Pca2_1 ZrO2 (011) slab in vacuum (8 cation layers), polar along c, each face carrying 3 × 2 F in place of 3 O per 38 Å²; PBEsol on r2SCAN+rVV10 geometries (remark: not checked against measurements; includes the effect of the field from its faces' net charge); surface excess energy per unit area, averaged over the top and bottom surfaces and referenced to the crystal and free HF and H2O at 0 K -0.768 J m⁻²; relative energy (references: monoclinic P21/c bulk, free HF and free H2O, 0 K) -174.5 meV per cation